First-principles data

LDA gives Ca substituting for In in Ti3InN (Pm-3m) (1 in 8) (remark: doubtful: the moment doesn't fit the electron count, so bands are partly filled on this k-mesh) a net μ_spin per cell of 0.763 μ_B and a largest local magnetic moment (spin contribution) of 0.027 μ_B.
HSE06 gives a (010)-oriented Au₅Zn₂Al₂ surface (C2/m) (4.4 Å thick film) a workfunction of 4.6 eV.
MS1 gives Ga substituting for Al (site 6 of 7) in Ti4ZnAl11 (P4mm) (2.27% Ga) a D(E) averaged from about 0.4 eV below to about 0.4 eV above EF of 0.341 states/eV per atom.
r2SCAN gives a slab model of the (101̄0) surface of LaPtPdIn (approx. thickness 8 Å, Lu instead of the outermost La) a D(E) averaged from about 0.2 eV below to about 0.2 eV above EF of 0.544 states/eV per atom.
optPBE-vdW predicts that Pt at the Rh position (Pt_Rh) in LaMnRhGe₂ (I4̄m2) (1-in-6 replacement) has a D(E) averaged from about 0.4 eV below to about 0.4 eV above EF of 0.758 states/eV per atom, a spin polarization P close to the Fermi level of 3.21 %, a net μ_spin per cell of 0.321 μ_B and a largest local magnetic moment (spin contribution) of 2.781 μ_B.
HSE06 gives the neutral Ge vacancy (V_Ge) in Fe₆BGe₂ (P6̄2m) (27-atom supercell, referenced to the pure elements) (remark: doubtful: it includes the strain energy of another functional's geometry) an energy of formation of 0.2 eV.
MACE-MPA-0 (machine-learned potential) gives SnSi₂N₄ (Pm) an elastic-constant Debye temperature TD of 556.3 K.
r2SCAN gives Co substituting for Rh in Mg3YRhNi7 (R3m) (1 in 4) a D(E) averaged from about 0.4 eV below to about 0.4 eV above EF of 0.859 states/eV per atom, a spin polarization P close to the Fermi level of -23.37 % and a largest local magnetic moment (spin contribution) of 1.755 μ_B.
HSE06 gives the neutral Ag vacancy (V_Ag) in a sheet of AgBrCl (36-atom supercell) (remark: doubtful: the run may have ended in a false, metastable or unconverged electronic or spin state) a D(E) averaged from about 0.4 eV below to about 0.4 eV above EF of 0.569 states/eV per atom.
r2SCAN gives Ta₃W (R3̄m) a unit cell dimension a of 9.215 angstrom, a c of 2.835 angstrom, a crystallographic density Dx of 17.36 g/cm3, an average nearest-neighbour interatomic distance of 2.823 angstrom and a shortest interatomic distance of 2.823 angstrom.
MACE-MPA-0 (machine-learned potential) gives a (110)-oriented Mo₂RuCu surface (P4mm) (9.0 Å thick film) a γ_surf of 1.9 J/m2.
HSE06 predicts that Ga at the Ge position (Ga_Ge) in Zn₂GeO₄ (R3̄) (1-in-6 replacement) has a theoretical largest eigenvalue gap in the neighborhood of the Fermi level of 3.208 eV, a theoretical occupied-unoccupied gap of 0.421 eV, a net μ_spin per cell of 1 μ_B and a largest local magnetic moment (spin contribution) of 0.605 μ_B. As measured, undoped Zn2GeO4 (R-3) has a band gap of 4.68 eV.